With HSEsol, we obtain for the titanium molybdenum carbide Ti3Mo2C5 [#12] a calculated electronic band gap of 0.00 eV.
With DFT-PBEsol, we obtain for ScCu3Ag2 [R3m] a calculated electronic band gap of 0.00 eV.
Calculations on the yttrium scandium aluminum nitride YSc3Al2N6 [#8] with DFT (LDA) yield a calculated electronic band gap of 0.33 eV.
Calculations on the (110) facet of SrAg2GeS4 [#31] (d_slab = 10.6 Å) with HSEsol yield a calculated electronic band gap of 2.58 eV. As measured, bulk SrAg2GeS4 (tetragonal) has a band gap of 1.73 eV.
Calculations on a sheet of Sn4PtS8Se2 [Cm] (2 layers) with r2SCAN+D3(BJ)-ATM yield a calculated electronic band gap of 1.51 eV.
With HISS, we obtain for the palladium nickel germanide PdNiGe2 [#11] a calculated electronic band gap of 0.00 eV.
With vdW-DF, we obtain for the (10-10) surface of Sc3Au2CuZn3 [P-62m] (6.1 Å film) a calculated electronic band gap of 0.00 eV.
With HISS, we obtain for the (001) facet of potassium gallium selenide KGaSe2 [#15] (d_slab = 5.4 Å) a calculated electronic band gap of 3.81 eV.
With HSE06+D3(BJ), we obtain for ordered Hf1.5Zr0.5SnS2Se4 [#8] a calculated electronic band gap of 1.06 eV.
With DFT-PBEsol, we obtain for the (101) facet of tantalum niobium oxide TaNb2O6 [#136] (d_slab = 8.6 Å) a calculated electronic band gap of 0.00 eV.
With DFT-HSE06, we obtain for a slab cut parallel to the (101) plane of intermetallic AuCu8 (film thickness ~10 Å, {311}-oriented with respect to the parent cubic axes, Mn in place of the outermost Cu) a calculated electronic band gap of 0.00 eV.
With DFT-HSE06, we obtain for the palladium niobium telluride PdNb2Te6 [#12] a calculated electronic band gap of 0.00 eV.
Calculations on the scandium gallium telluride Sc5GaTe4 [#87] with DFT-r2SCAN yield a calculated electronic band gap of 0.00 eV.
With HSEsol, we obtain for the (100) facet of hafnium cobalt germanide Hf3CoGe2 [#62] (d_slab = 15.8 Å) a calculated electronic band gap of 0.00 eV.
With DFT-HSE06, we obtain for the (010) facet of intermetallic La2Ni2Ga [#15] (d_slab = 5.5 Å) a calculated electronic band gap of 0.00 eV.
Calculations on ordered Zr0.75Ti0.25CoGe [#8] with DFT-HSE06 yield a calculated electronic band gap of 0.00 eV.
With DFT-HSE06, we obtain for the (100) facet of Li2MnTeO6 [#5] (d_slab = 9.5 Å) a calculated electronic band gap of 2.90 eV.
With DFT-PBEsol, we obtain for W3CrB4 [Imm2] a calculated electronic band gap of 0.00 eV.
Calculations on a 2D sheet of ordered Hf0.5Ti0.5SSe [#6] (3 ML) with rVV10 yield a calculated electronic band gap of 0.00 eV.
Calculations on the (001) facet of intermetallic Co2Ag2Cu [#12] (d_slab = 5.5 Å) with HSE12s yield a calculated electronic band gap of 0.00 eV.
With r2SCAN+D3(BJ), we obtain for a sheet of Y2O2BrI [P4mm] (1 layer) a calculated electronic band gap of 4.02 eV.
With DFT-r2SCAN, we obtain for intermetallic LaTiPt2Zn [#119] a calculated electronic band gap of 0.00 eV.
Calculations on the (11-20) facet of potassium nitride KN3 [#166] (d_slab = 4.1 Å) with DFT-r2SCAN yield a calculated electronic band gap of 4.65 eV.
Calculations on the (101) facet of strontium yttrium copper oxide Sr2YCu3O6 [#123] (d_slab = 3.6 Å) with DFT-PBEsol yield a calculated electronic band gap of 0.00 eV.